GaSc₂BN₄ (No. 6), same cell size and shape as GaAl₂BN₄
functional: HSEsol
computed smallest direct gap: 3.853 eV

ordered In₀.₈Ga₀.₂P₀.₂As₀.₈ (No. 107)
functional: LDA
volume: 21.0 Å³ per atom